| Formula | Space group | Case | Theory | Remark | Result |
|---|---|---|---|---|---|
| amorphous Si₃N₄ with areal densities of 4.3 × 10¹⁴ NH₂/cm² and 4.3 × 10¹⁴ NH/cm² | - | C atom (in a molecule with no bond to the surface; bonded to 3 H and C; one of 2 alike) of intact adsorbed Ru(EtCp)2, at a coverage of 0.86/nm² | HSE06 ΔSCF on r2SCAN+rVV10 geometries | not checked against measurements; one small patch, and a learned potential made the glass; the surface is metastable, as it has a lower form | core-level C 1s binding-energy shift (relative to C bonded to 3 H and C in gaseous Ru(EtCp)2) -1.14 eV |
| 4H-SiC (0001) bearing a single OH on each uppermost Si atom | - | ordered monolayer of the aminosilane C16H37NSi (O-H* + R-SiMe2(NMe2) → O-SiMe2R* + HNMe2, R = dodecyl) | BEEF-vdW on rev-vdW-DF2 geometries | not checked against measurements; on the hexagonally stacked one of this polytype's two terraces; a small difference, which magnifies errors | reaction energy per added molecule (on going from 2.04 to 2.44 per nm², negative if favourable) 1.3 eV |
| intermediate in the gas-phase ligand-exchange reaction Ir(CH₃)F₅ + Al(CH₃)₃ → Ir(CH₃)₂F₄ + Al(CH₃)₂F | - | quartet, whose only reacting bonds are the old Ir-F and the new Al-F | ωB97X-D3(BJ) | - | entropy at 298 K and 1 bar relative to the separated reactants -128.7 J/(mol K); F-Al distance (additional bond between the two reactants) 1.90 Å; F-Al Mayer bond order (additional bond between the two reactants) 0.47; total Hirshfeld charge on the first reactant's atoms -0.11 e; net spin population on the first reactant's atoms 2.03 |
| AlN (aluminium nitride) | - | complex formed by aluminum-site zirconium and aluminum-site silicon, charge 0, spin 1, about C1 symmetry, nucleus: Al with 4 N at 1.84 to 1.91 Å, 3.19 Å from the atom with the most spin | r2SCAN on HSE06 geometries | - | net spin on the atom (in its Voronoi cell) 0.009 electrons |
| the reactant complex of the gas-phase ligand exchange MoO(CH3)3Cl + Al(CH3)3 → MoO(CH3)4 + Al(CH3)2Cl | - | singlet | ωB97X-D3(BJ) | - | Al-Cl distance (bond that the reaction forms) 5.48 Å; Al-Cl Mayer bond order (bond that the reaction forms) 0.00 |
| m-zirconium oxide | - | complex formed by zirconium-site silicon and zirconium-site magnesium, charge -2, atom: Mg with 7 O at 2.01 to 2.43 Å and 1 Si at 2.87 Å, part of the defect | r2SCAN | - | Bader charge of Mg (ground state) 1.70 e |
| Al(CH₃)F₂(ads) → Al(CH₃)F(ads) + F(ads) on RuAl(110) with mixed Al/Ru termination | - | - | harmonic transition-state theory on RPBE//rev-vdW-DF2 | - | log10 of the forward rate constant in s⁻¹ (200 °C) 7.7; log10 of the forward rate constant in s⁻¹ (300 °C) 8.8; log10 of the forward rate constant in s⁻¹ (400 °C) 9.5; log10 of the backward rate constant in s⁻¹ (300 °C, per site at unit coverages) 13.0; log10 of the reaction probability per collision from the gas (300 °C) -2.2 |
| hexagonal NbSi₂ (niobium disilicide) | P6₂22, No. 180 | carbon in an interstitial position, ground-state site, C–Si coordination number 4, carbon uptake from CH₄ with H₂ evolution | r2SCAN | not checked against measurements | solution energy (without zero-point energy) 4.12 eV; solution energy (with zero-point energy) 3.54 eV |
| reaction Ni(CH3NC(CH3)NCH2)(Me-amd)* → Ni(Me-amd)* + CH3NC(CH3)NCH2* on Al-terminated NiAl(100) | - | Me-amd: N,N'-dimethylacetamidinate | optB88-vdW//rev-vdW-DF2 | the same calculation in rev-vdW-DF2 missed its lab check; an earlier saddle may be higher | activation barrier from the adsorbed reactant 0.95 eV |
| alpha-aluminium oxide | R3̄c, No. 167 | complex formed by oxygen-site fluorine and oxygen-site carbon, defect charge of -3 | r2SCAN | leaves out electrons in basins with no nucleus | Bader charge of Al (one atom 3.6 Å from the defect's centre) 2.47 e |
| gaseous SiBr(OCH3)3 | - | - | ωB97X-D3(BJ) | - | dipole moment 0.18 D |
| Ga dangling bond (backed by three N) after F addition, near the Si₃N₄/GaN(11̄00) interface | - | at a depth of 0.6 Å in the GaN from interface 1 | r2SCAN | one site in one model; a metastable level in HSE06; a lower structure may be missing; the passivant also bonds to other atoms; the carrier is trapped on other atoms nearby; the same calculation in HSE06 missed its lab check | transition level above valence band of GaN (+1/0) 0.77 eV |
| tetragonal Ti₂N (dititanium nitride) | P4₂/mnm, No. 136 | boron in an interstitial position, stablest configuration, B reservoir: α-rhombohedral B | r2SCAN+rVV10 on rescaled r2SCAN geometries | not checked against measurements | solution energy (without zero-point energy) 0.55 eV |
| glassy SiO_x at x = 1.75 (Si₄₀O₇₀ structural model) | - | one HF molecule, at one cell's bottleneck, in a ring of 8 Si and 7 O atoms, centred 2.48 Å from the nearest atom of the undisturbed glass, closest contact H to O 1.66 Å | PBE0-D3(BJ) on r2SCAN+rVV10 geometries | not checked against measurements; the glass is a bond-switching model | barrier to permeation (highest point of the easiest path through the glass, relative to the free gas) -0.12 eV; barrier to diffusion (highest point of the easiest path through the glass, relative to the lowest site) 0.27 eV |
| hydroxylated monoclinic HfO₂(1̄11) surface (2.3 terminal OH/nm², 2.3 bridging OH/nm²) | - | W atom (in C8H19N2OW; bonded to 2 N and O, and to 2 O of the surface) of the adsorbed product of the step O-W(NtBu)2(NMe2)* + H2O → O-W(NtBu)2(OH)* + HNMe2 (earlier: W(NtBu)2(NMe2)2 binds at O-H and loses NMe2 as HNMe2), at a coverage of 0.76/nm² | r2SCAN ΔSCF on r2SCAN+rVV10 geometries | not checked against measurements; the product may have lower forms; less sure for a transition metal in a compound | core-level W 4f7/2 binding-energy shift (relative to W bonded to 4 N in gaseous W(NtBu)2(NMe2)2) 1.00 eV; initial-state part of the W 4f7/2 shift (relative to W bonded to 4 N in gaseous W(NtBu)2(NMe2)2) 1.91 eV; final-state (screening) part of the W 4f7/2 shift (relative to W bonded to 4 N in gaseous W(NtBu)2(NMe2)2) -0.91 eV |
| COOH adsorbed on Rh(211) precovered with 1.7 hfac per nm² | - | 1.78 nm² cell, hfac: hexafluoroacetylacetonate | optB88-vdW//rev-vdW-DF2 | the same calculation in rev-vdW-DF2 missed its lab check on clean surfaces; the layer has a lower arrangement that the search missed; the search may have missed a lower arrangement of the layer | formation energy (against H2O(g), CH4(g) and H2(g)) 0.61 eV |
| layered hexagonal (held flat) AlN with Zn on 8.33% of the cation sites and Zr on 8.33% of the cation sites | - | clamped to the wurtzite phase's (0001) plane at -2% biaxial strain, one quasi-random Al40Zn4Zr4N48 cell | LDA | not checked against measurements | energy relative to the wurtzite film 480.3 meV per formula unit |
| C | Fd-3m | Be on C's site next to Sn on C's site, charge -1, spin 1/2, about C3v symmetry, nucleus: Sn with 6 C at 1.93 to 2.46 Å and 1 Be at 1.96 Å, part of the defect, 1.96 Å from the atom with the most spin | DD-PBE0 on HSE06 geometries | - | net spin on the atom (in its Voronoi cell) 0.201 electrons |
| diffusion of the interstitial O along the coincidence interface of NiAl(110) with Ta-terminated WC-type TaN(0001) | - | 13:20 lattice match, 16.1° rotation, strains of 1.5% and -0.6% in TaN | RPBE | the same calculation in r2SCAN missed its lab check; an idealized interface | migration barrier (along [001]) 1.76 eV; migration barrier (along [1-10]) 1.76 eV; migration barrier in the easiest direction minus the bulk's 1.67 eV; migration barrier in the easiest direction minus the bulk's, plus the segregation energy -0.57 eV |
| interstitial O in the subsurface region of the Si-terminated h-MoSi₂(101̄1) surface | - | 1.4 O atoms/nm², lowest-energy site within 2.15 Å below the surface | RPBE on rescaled rev-vdW-DF2 geometries | the same calculation in rev-vdW-DF2 missed its lab check on pure metals; a host atom moved far off its site | absorption energy (O taken from gaseous H2O minus H2, negative if exothermic) 1.88 eV; energy relative to O on the surface 2.64 eV |
| cubic TiN (titanium(III) nitride) | Fm3̄m, No. 225 | A step, running along a close-packed direction and exposing a square microfacet, on Ti-terminated (111) terraces, single-layer unreconstructed step on the (112) vicinal, terrace width 6.9 Å, second most stable termination in PBEsol at mid-range chemical potentials, lowest-CN site Ti (CN = 3), ΔN_N = +0.33 per period relative to the stoichiometric crystal and terraces | LDA on rescaled PBEsol geometries | the same calculation in r2SCAN+rVV10 missed its lab check; the unreconstructed terrace may be unstable against steps | step formation energy per period (chemical potentials midway between the pure elements' limits) -424 meV; step formation energy per length (chemical potentials midway between the pure elements' limits) -143.2 meV/Å; step formation energy per period (Ti-rich, at pure Ti's chemical potential) 303 meV; step formation energy per period (N-rich, at pure N's chemical potential) -1150 meV |
| amorphous 2:1:3 indium-gallium-zinc oxide | - | O atom (bonded to 4 Zn; 3.95 Å from the defect) at interstitial H (charge +1; as a hydroxyl; nearest metals Zn at 2.4 Å, In at 2.7 Å, In at 2.7 Å, Zn at 2.9 Å and Zn at 3.0 Å) | HSE06 on r2SCAN geometries | such values missed their lab check; a learned potential made the glass | quadrupole coupling C_Q of ¹⁷O 1.79 MHz |
| adsorbate-free Pt(111) surface | - | ordered monolayer of the alkyne C8H6 (R-C≡CH → RCC* + ½ H2, R = phenyl), packing density 5 molecules/nm², 2 per supercell | BEEF-vdW on rev-vdW-DF2 geometries | not checked against measurements | work function of the uncoated surface 5.91 eV |
| rhombohedral GeTe (germanium(II) telluride) | R3m, No. 160 | polar rhombohedral structure, in biaxial tension in (10-10), equal strains in the plane, free along its normal | r2SCAN | past the first instability in r2SCAN | volume change (at 18% biaxial strain) 22.8 %; volume change (at 20% biaxial strain) 24.8 %; volume change (at 22% biaxial strain) 26.8 % |